Simulation summary

r2SCAN run on chalcopyrite magnesium silicon arsenide, applied [001]–[100] shear of +1.8% finished: energy relative to the unstrained cell = 1.124 meV/atom, shear stress = 0.856 GPa
r2SCAN run on TaAs (tantalum arsenide) [I41md, No. 109], applied [001]–[110] shear of +3% finished: energy relative to the unstrained cell = 4.286 meV/atom, shear stress = 2.695 GPa
r2SCAN run on Cu2Ga2SeTe3 [C2, No. 5], -3.6% biaxial strain in (001), no Poisson relaxation finished: energy relative to the unstrained cell = 30.61 meV/atom, mean in-plane stress, positive in tension = -5.714 GPa
BLYP run on In4AlP4Sb [Imm2, No. 44], under uniaxial strain of +1.5% in the [010] direction finished: energy relative to the unstrained cell = 1.424 meV/atom, uniaxial stress, positive in tension = 1.097 GPa
PBEsol run on CaY2SnO6 [R3, No. 146], +3% (10-10) biaxial strain finished: energy relative to the unstrained cell = 15.28 meV/atom, mean in-plane stress, positive in tension = 5.865 GPa
LDA run on NaIn2I3 [Immm, No. 71], -3% (010) biaxial strain finished: energy relative to the unstrained cell = 13.08 meV/atom, mean in-plane stress, positive in tension = -2.158 GPa
r2SCAN+D3(BJ) run on CaAl2S4 [R-3m], +1.5% shear strain between [1-100] and [0001] finished: energy relative to the unstrained cell = 0.231 meV/atom, shear stress = 0.228 GPa
rev-vdW-DF2+U run on K4ZnSb2 [R-3m, No. 166], +2% (10-10) biaxial strain finished: energy relative to the unstrained cell = 3.094 meV/atom, mean in-plane stress, positive in tension = 0.578 GPa
PBEsol+D3(BJ) run on In2Al2NP3 [Amm2, No. 38], -4.5% biaxial strain in (001), no Poisson relaxation finished: energy relative to the unstrained cell = 55.02 meV/atom, mean in-plane stress, positive in tension = -11.08 GPa
SG4 run on Cu4Zn2Si2Se5S3 [P1, No. 1], applied [001]–[100] shear of +6.75% finished: energy relative to the unstrained cell = 7.163 meV/atom, shear stress = 1.737 GPa
GFN1-xTB (tight binding) run on Ga2AlP3 [P3m1], +2% biaxial strain in the (0001) plane finished: energy relative to the unstrained cell = 7.965 meV/atom, mean in-plane stress, positive in tension = 2.820 GPa
rigid-ion Morse (force field) run on BaSr2CaO4 [Cmmm, No. 65], -0.8% (001) biaxial strain finished: energy relative to the unstrained cell = 1.004 meV/atom, mean in-plane stress, positive in tension = -1.191 GPa
PET-MAD-S 1.6 (machine-learned potential) run on Zn2HgSe2Te [Cm, No. 8], applied [100]–[010] shear of +1.5% finished: energy relative to the unstrained cell = 0.451 meV/atom, shear stress = 0.341 GPa
PET-MAD-S 1.6 (machine-learned potential) run on rhombohedral cadmium metastannate, +2.4% (10-10) biaxial strain finished: energy relative to the unstrained cell = 9.638 meV/atom, mean in-plane stress, positive in tension = 4.841 GPa
SevenNet-0 (machine-learned potential) run on In3NAs2 [P3m1, No. 156], under uniaxial strain of -3% in the [0001] direction finished: energy relative to the unstrained cell = 4.921 meV/atom, uniaxial stress, positive in tension = -2.189 GPa
SevenNet-0 (machine-learned potential) run on TiTaSb [I4/mmm, No. 139], applied [001]–[110] shear of +1.8% finished: energy relative to the unstrained cell = -0.085 meV/atom, shear stress = -0.029 GPa
r2SCAN run on PtS [P42/mmc], -1.5% uniaxial strain along [100], other dimensions held finished: energy relative to the unstrained cell = 2.886 meV/atom, uniaxial stress, positive in tension = -3.338 GPa
PET-OMat-S (machine-learned potential) run on ZnTe (zinc telluride), under uniaxial strain of +1.2% in the [001] direction finished: energy relative to the unstrained cell = 0.491 meV/atom, uniaxial stress, positive in tension = 0.409 GPa
PBEsol run on YAlF6 [Fm-3m, No. 225], +3% (001) biaxial strain finished: energy relative to the unstrained cell = 21.20 meV/atom, mean in-plane stress, positive in tension = 6.723 GPa
MACE-MPA-0+D3(BJ) (machine-learned potential) run on In2AlBAs4 [Amm2, No. 38], +2.25% (001) biaxial strain finished: energy relative to the unstrained cell = 5.317 meV/atom, mean in-plane stress, positive in tension = 1.653 GPa
LDA run on R-niobium pentoxide, under uniaxial strain of +2% in the [010] direction finished: energy relative to the unstrained cell = 3.823 meV/atom, uniaxial stress, positive in tension = 4.551 GPa
r2SCAN run on YScIn2N4 [P4mm, No. 99], +2% (001) biaxial strain finished: energy relative to the unstrained cell = 8.759 meV/atom, mean in-plane stress, positive in tension = 5.198 GPa
PET-OMat-S (machine-learned potential) run on Cr7Ge [Pm-3, No. 200], +1% biaxial strain in (001), no Poisson relaxation finished: energy relative to the unstrained cell = 3.598 meV/atom, mean in-plane stress, positive in tension = 4.781 GPa
Stillinger-Weber (force field) run on ZnSe (zinc selenide), under uniaxial strain of +1.5% in the [110] direction finished: energy relative to the unstrained cell = 1.230 meV/atom, uniaxial stress, positive in tension = 1.149 GPa
r2SCAN+rVV10 run on PbCd3Se3Te [Pmm2, No. 25], +3% biaxial strain in (010), no Poisson relaxation finished: energy relative to the unstrained cell = 16.48 meV/atom, mean in-plane stress, positive in tension = 2.559 GPa
PBEsol+D3 run on zinc-blende magnesium selenide, +2.25% biaxial strain in (111), no Poisson relaxation finished: energy relative to the unstrained cell = 9.169 meV/atom, mean in-plane stress, positive in tension = 2.384 GPa
PET-MAD-S 1.6 (machine-learned potential) run on AgBiF4 [I41/amd, No. 141], +1.6% (001) biaxial strain finished: energy relative to the unstrained cell = 3.000 meV/atom, mean in-plane stress, positive in tension = 1.962 GPa
PBEsol run on Au (gold), under uniaxial strain of -3% in the [001] direction (remark: doubtful: the k-mesh, or the interpolation on it, may be too coarse) finished: energy relative to the unstrained cell = 0.038 meV/atom, uniaxial stress, positive in tension = -0.782 GPa
SevenNet-0 (machine-learned potential) run on VNi6Bi [P4/mmm, No. 123], -1% (001) biaxial strain finished: energy relative to the unstrained cell = 1.730 meV/atom, mean in-plane stress, positive in tension = -2.303 GPa
SG4 run on GaAl3P2Bi2 [R3m, No. 160], -0.75% (0001) biaxial strain finished: energy relative to the unstrained cell = 1.124 meV/atom, mean in-plane stress, positive in tension = -0.923 GPa
MACE-MPA-0 (machine-learned potential) run on BaHBrCl [Pm], +1% biaxial strain in the (001) plane finished: energy relative to the unstrained cell = 0.655 meV/atom, mean in-plane stress, positive in tension = 0.368 GPa
r2SCAN+rVV10 run on N (nitrogen) [P63/mmc, No. 194], under uniaxial strain of +4.5% in the [11-20] direction finished: energy relative to the unstrained cell = 0.237 meV/atom, uniaxial stress, positive in tension = 0.163 GPa